RbCdP in P-6m2
functional: PBEsol
volume: 29.4 Å³/atom

Al4NPSb2 in Pm
functional: MACE-MPA-0 (machine-learned potential)
energy of formation: -0.36 eV/atom

GaAl2NP2 in P3m1
functional: PBEsol
remark: doubtful: the gap is so narrow that the bands may be crossed or inverted
theoretical smallest direct gap: 0.035 eV

ordered Ga0.4Al0.6N in I4/mmm, at p = 6 GPa
functional: PET-OMAD-S (machine-learned potential)
mean lattice thermal conductivity at 300 K: 27.48 W/(m K)
lattice thermal conductivity across the c axis at 300 K: 29.80 W/(m K)
mean lattice thermal conductivity at 300 K with a single isotope of each element: 27.65 W/(m K)